Simulation summary

When Sr4Pt3Ag (space group Pmm2) is calculated with r2SCAN meta-GGA, the bulk modulus B is 50 GPa.